When PdCr2S4 [Fd-3m, no. 227] is calculated with r2SCAN meta-GGA, the magnetic moment is 0.66 μ_B/atom.
We ran r2SCAN meta-GGA on TiTaPt2 [P4/mmm, no. 123] and found that its magnetic moment is 0.00 μ_B/atom.